We ran r2SCAN meta-GGA on In diffusion along the Σ5 (310)[001] symmetric tilt grain boundary in fcc Cu (remark: this method missed its lab check) and found that its In_Cu–V_Cu pair migration barrier along [001] is 1.43 eV, its In_Cu–V_Cu pair migration barrier along [1-30] is 1.47 eV, its Em^[001] (In interstitial/interstitialcy) is 1.34 eV and its Em^[1-30] (In interstitial/interstitialcy) is 1.45 eV.